Q: What does LAK + Landauer transport give for the antiphase boundary on (1 1 0) with displacement vector 1/2[1 -1 0] in L12 Al3Lu (remark: the same calculation in r2SCAN missed its lab check on pure metals' clean boundaries)?
A: The AR is 1.43 fΩ m², the mean electron reflectance is 44.7 % and the ballistic Landauer conductance per unit area is 0.3134 ×10¹⁵ S/m².

Task: estimate the r2SCAN + Landauer transport result for the hcp Ru(0001) / about 5 Å of melt-quenched TaN / hcp Ru(0001) junction (the lowest in energy of 3 small samples, listed from the bottom up, close-packed rows parallel) (remark: this method missed its lab check on sharp joins of pure metals; a learned potential made the glass).
Answer: AR 2.57 fΩ m², mean electron reflectance 81.3 % and ballistic Landauer conductance per unit area 0.3160 ×10¹⁵ S/m²

Q: What does PBEsol + SOC + Landauer transport give for the Σ59 (3 3 10)[1-10] symmetric tilt grain boundary in bcc Ta (remark: the same calculation in r2SCAN missed its lab check; may include another fault beside the boundary; may depend on the cell's size)?
A: The AR is 0.952 fΩ m², the mean electron reflectance is 63.0 % and the ballistic Landauer conductance per unit area is 0.6613 ×10¹⁵ S/m².

Q: What does LAK + Landauer transport give for the Σ75 (3 -4 0)/(2 -11 10) asymmetric GB (52.2°) of CsCl-type RuAl with Al occupying Ru sites (areal antisite concentration of 1.5 nm⁻², lowest-energy geometry obtained) (remark: the same calculation in r2SCAN missed its lab check on pure metals' clean boundaries)?
A: The AR is 1.63 fΩ m², the mean reflection coefficient for electrons arriving from the (3 -4 0) grain is 68.8 %, the mean reflection coefficient for electrons arriving from the (2 -11 10) grain is 69.0 % and the ballistic Landauer conductance per unit area is 0.4221 ×10¹⁵ S/m².

Q: What does LAK + Landauer transport give for the Σ97 (940)[001] symmetric tilt grain boundary in fcc Al (remark: the same calculation in r2SCAN missed its lab check)?
A: The AR is 0.429 fΩ m², the mean electron reflectance is 37.3 % and the ballistic Landauer conductance per unit area is 0.8710 ×10¹⁵ S/m².

Task: estimate the r2SCAN + Landauer transport result for the interface between fcc Cu(001) and hcp Ru(10-10) (from bottom to top, interface supercell of 11:6 surface cells, strain no more than 1.8%, close-packed rows 18° off those of the crystal before) (remark: this method missed its lab check; an idealized interface).
Answer: AR 0.895 fΩ m², mean reflection coefficient for electrons arriving from the bottom Cu layer 46.9 %, ⟨R⟩ for electrons impinging from the top Ru lead 58.5 % and ballistic Landauer conductance per unit area 0.5890 ×10¹⁵ S/m²

Q: What does LAK + Landauer transport give for the Ta(bcc)/Ru(hcp) interface in the (110)/(0001) orientation (minimum-energy structure of 3 small models, bottom layer first, surface-cell ratio 9:11, strain ≤ 0.1%, close-packed rows misoriented by 5°, random exchange of about 25 at.% between the two interface planes) (remark: the same calculation in r2SCAN missed its lab check on sharp joins of pure metals; the mixing is imposed, and needn't be stable)?
A: The AR is 0.912 fΩ m², the mean reflection coefficient for electrons arriving from the bottom Ta layer is 59.4 %, the ⟨R⟩ for electrons impinging from the top Ru lead is 61.0 % and the ballistic Landauer conductance per unit area is 0.6602 ×10¹⁵ S/m².

Task: estimate the PBEsol + SOC + Landauer transport result for the CsCl-type IrAl(110)–O–CsCl-type IrAl(110) junction with 3.2 O atoms per nm² (written bottom/top, parallel close-packed rows) (remark: the same calculation in r2SCAN missed its lab check on sharp joins of pure metals; an idealized interface).
Answer: AR 6.18 fΩ m², mean electron reflectance 65.0 % and ballistic Landauer conductance per unit area 0.1052 ×10¹⁵ S/m²

Q: What does LAK + Landauer transport give for the fcc Ir(111) / one sheet of 2H-TaS2 / fcc Ir(111) junction (listed from the bottom up, matched at 13:9:13 surface cells, strained by up to 1%, each crystal's close-packed rows turned from the last one's by 14° then 14°, the two leads twinned, taking the sheet's zigzag rows) (remark: the same calculation in r2SCAN missed its lab check on sharp joins of pure metals; an idealized interface)?
A: The AR is 3.82 fΩ m², the mean electron reflectance is 87.5 % and the ballistic Landauer conductance per unit area is 0.2289 ×10¹⁵ S/m².

Task: estimate the r2SCAN + Landauer transport result for the fcc Au(111) / fcc Rh(111) interface (from bottom to top, interface supercell of 13:16 surface cells, strain no more than 1.1%, close-packed rows 14° off those of the crystal before) (remark: this method missed its lab check; an idealized interface; it has moments that may be an artifact).
Answer: AR 0.512 fΩ m², mean reflection coefficient for electrons arriving from the bottom Au layer 11.3 %, ⟨R⟩ for electrons impinging from the top Rh lead 66.1 % and ballistic Landauer conductance per unit area 0.7554 ×10¹⁵ S/m²

Q: What does r2SCAN + Landauer transport give for the Σ13 (320)[001] symmetric tilt grain boundary in fluorite NiSi2 (remark: this method missed its lab check on pure metals' clean boundaries)?
A: The AR is 3.63 fΩ m², the mean electron reflectance is 66.2 % and the ballistic Landauer conductance per unit area is 0.1821 ×10¹⁵ S/m².

Task: estimate the PBEsol + Landauer transport result for Ni substituting for Si at the asymmetric 104° grain boundary (2 -3 5)/(-1 0 -1) in MnP-type NiSi (areal antisite concentration of 6.33 nm⁻², lowest-energy geometry obtained) (remark: the same calculation in r2SCAN missed its lab check on pure metals' clean boundaries; may depend on the cell's size; may not be converged).
Answer: AR 2.61 fΩ m², mean reflection coefficient for electrons arriving from the (2 -3 5) grain 59.8 %, mean reflection coefficient for electrons arriving from the (-1 0 -1) grain 62.8 % and ballistic Landauer conductance per unit area 0.2349 ×10¹⁵ S/m²